Computed values

## am-InGaZnO₄, interstitial H (charge 0; as H on metal; nearest metals Zn at 1.7 Å, Ga at 2.2 Å, Zn at 2.8 Å, Ga at 2.8 Å and Ga at 3.0 Å)
LAK on r2SCAN geometries results
remark: not checked against measurements; a learned potential made the glass; this form is never the stable one in HSE06
standard deviation of the full EPR spectrum due to In, Ga and H hyperfine splittings: 15.2 mT
residual In, Ga and H hyperfine-induced ESR width without the dominant nucleus (SD of the full spectrum about its centre): 4.4 mT
spin participation ratio (as a fraction of a cell of about 170 atoms): 0.032